crystal	symmetry	functional	remark	formation energy referenced to the P6̄2m phases of Hf₃Zr₃GaSb₂ and Hf₃Mn₃GaSb₂ [meV per atom]
orthorhombic GaHf₃MnSb₂Zr₂	Amm2	DFT (PBEsol)	doubtful: the cell and its end members may not have kept one structure	57.29